Q: What does r2SCAN give for tetragonal MoBe$_{12}$ (space group I4/mmm)?
A: The net magnetic moment μ is 0.0 μ_B/atom.

Q: What does PBEsol give for hexagonal Zr$_{2}$VAl$_{3}$ (space group P6$_{3}$/mmc)?
A: The net magnetic moment μ is 0.3 μ_B/atom.

Task: estimate the r2SCAN result for triclinic SrCu$_{3}$SbO$_{5}$ (space group P1).
Answer: net magnetic moment μ 0.0 μ_B/atom

Task: estimate the r2SCAN result for orthorhombic Y$_{2}$MgO$_{4}$ (space group Pbam).
Answer: net magnetic moment μ 0.0 μ_B/atom

Task: estimate the r2SCAN result for CrAgGe2 (space group Pmm2).
Answer: net magnetic moment μ 0.0 μ_B/atom

Q: What does r2SCAN give for YAu3O3 (space group P63/mmc)?
A: The net magnetic moment μ is 0.0 μ_B/atom.

Task: estimate the r2SCAN result for Au2RuO5 (space group C2/m).
Answer: net magnetic moment μ 0.0 μ_B/atom

Q: What does PBEsol give for tetragonal Ti$_{4}$Ta$_{7}$Mn (space group P4/mmm)?
A: The net magnetic moment μ is 0.0 μ_B/atom.

Q: What does r2SCAN give for LiNbO3-type ZnGeO3 (space group R3c)?
A: The net magnetic moment μ is 0.0 μ_B/atom.

Q: What does PBEsol give for orthorhombic MgCoN (space group Pnma)?
A: The net magnetic moment μ is 0.0 μ_B/atom.

Task: estimate the r2SCAN result for trigonal Sc(BrO$_{3}$)(SeO$_{4}$) (space group P3).
Answer: net magnetic moment μ 0.0 μ_B/atom

Q: What does r2SCAN+U give for monoclinic Mg$_{3}$Ti$_{3}$O$_{8}$ (space group C2/c)?
A: The net magnetic moment μ is 0.0 μ_B/atom.

Q: What does r2SCAN+rVV10 give for Cr3TeSe2 (space group R-3m) (remark: the magnetic order is undecided)?
A: The net magnetic moment μ is 2.0 μ_B/atom.

Task: estimate the r2SCAN result for monoclinic Co$_{2}$MnO$_{5}$(OH) (space group Cm) (remark: the magnetic order is undecided).
Answer: net magnetic moment μ 0.0 μ_B/atom

Q: What does r2SCAN+U give for tetragonal Al$_{2}$RuO$_{6}$ (space group P4$_{2}$/mnm)?
A: The net magnetic moment μ is 0.2 μ_B/atom.

Q: What does PBEsol give for Mn5Ga2 (space group I4/mmm)?
A: The net magnetic moment μ is 0.0 μ_B/atom.

Q: What does r2SCAN+rVV10 give for BeFe(SCN)4 (space group P2/m)?
A: The net magnetic moment μ is 0.0 μ_B/atom.

Q: What does HSE06 give for orthorhombic lithium manganese(III) oxide (space group Pmmn)?
A: The net magnetic moment μ is 0.0 μ_B/atom.

Q: What does r2SCAN+U give for hexagonal chromium(III) oxide (space group P6$_{3}$22)?
A: The net magnetic moment μ is 0.0 μ_B/atom.

Task: estimate the r2SCAN result for monoclinic AgAsO$_{3}$ (space group C2/c).
Answer: net magnetic moment μ 0.0 μ_B/atom

Q: What does r2SCAN give for tetragonal Mn$_{4}$Cu$_{2}$Ga$_{2}$N (space group I4/mmm)?
A: The net magnetic moment μ is 0.0 μ_B/atom.

Q: What does r2SCAN+rVV10 give for monoclinic Ti$_{5}$Te$_{6}$ (space group C2/m) (remark: the magnetic order is undecided)?
A: The net magnetic moment μ is 0.1 μ_B/atom.

Q: What does r2SCAN give for tetragonal BaGeAs$_{2}$ (space group I-42d)?
A: The net magnetic moment μ is 0.0 μ_B/atom.

Q: What does r2SCAN+U give for monoclinic SrFe$_{2}$SiO$_{5}$ (space group P2$_{1}$/c)?
A: The net magnetic moment μ is 0.0 μ_B/atom.

Q: What does r2SCAN+rVV10 give for HgReO3 (space group Pn-3)?
A: The net magnetic moment μ is 0.0 μ_B/atom.

Task: estimate the r2SCAN result for Mo3SiC2 (space group P63/mmc).
Answer: net magnetic moment μ 0.0 μ_B/atom

Task: estimate the r2SCAN result for cubic perovskite SrTcO$_{3}$.
Answer: net magnetic moment μ 0.0 μ_B/atom

Q: What does r2SCAN give for hexagonal Sc$_{3}$Nb$_{2}$Ge$_{3}$ (space group P6$_{3}$/mcm)?
A: The net magnetic moment μ is 0.0 μ_B/atom.

Task: estimate the r2SCAN result for tetragonal CsKCu$_{4}$F$_{12}$ (space group I-4m2).
Answer: net magnetic moment μ 0.0 μ_B/atom

Task: estimate the HSE06 result for monoclinic LaTa$_{2}$NbN$_{6}$ (space group P2$_{1}$/c).
Answer: net magnetic moment μ 0.0 μ_B/atom

Q: What does r2SCAN+rVV10 give for triclinic VBSeS$_{3}$ (space group P-1) (remark: the magnetic order is undecided)?
A: The net magnetic moment μ is 0.2 μ_B/atom.

Q: What does r2SCAN give for tetragonal GeSe$_{3}$ (space group P4$_{3}$)?
A: The net magnetic moment μ is 0.0 μ_B/atom.